With r2SCAN+rVV10//rev-vdW-DF2, we obtain for the reaction Ni(dmap)2* → Ni(CH3N(CH3)CHCH(CH3)O)(dmap)* + H* on Ni/Si-terminated NiSi(111) precovered with 3.9 CH3 per nm² (1.54 nm² cell, dmap: 1-dimethylamino-2-propoxide) (remark: the same calculation in rev-vdW-DF2 missed its lab check on clean surfaces' barriers; a bond is so stretched that an adsorbate may be little more than its pieces; the layer rearranges into a higher form than its reference, and a lower one may exist) an activation barrier from the adsorbed reactant of 2.10 eV.

Calculations on H2O adsorbed on Ir(211) precovered with 1.6 (Cp) per nm² (1.82 nm² cell) with optB88-vdW//rev-vdW-DF2 (remark: the same calculation in rev-vdW-DF2 missed its lab check on clean surfaces) yield an adsorption energy (negative if bound) of -0.63 eV.

Calculations on the Mg–F complex (Mg_Hf–F_O) in ferroelectric orthorhombic HfO₂ (charge 0, spin 1/2, on the O site with 3 Hf at a mean 2.10 Å, about C1 symmetry) with DD-PBE0 on HSE06 geometries (remark: this charge is never the stable one; the electron may be partly the host's own) yield a net spin on all the F atoms of 0.00 electrons, a net spin on all the Hf atoms of -0.02 electrons, a net spin on all the Mg atoms of -0.01 electrons and a net spin on all the O atoms of 1.03 electrons.

Calculations on the band of the O-H stretch of hydrogen-bonded OH bonded to Si (one mode per cell) at the reacting site after the step O-Ru(C5H5)* + H2O → O-Ru(OH)* + CpH (earlier: RuCp2 binds at O-H and loses Cp as CpH) on hydroxylated α-cristobalite SiO₂(101) (single silanols, 4.9 OH/nm²) (1.6 nm² cell) with r2SCAN+rVV10 (remark: not checked against measurements; the product may have lower forms) yield an infrared intensity (per cell, field normal to the surface) of 73 km/mol.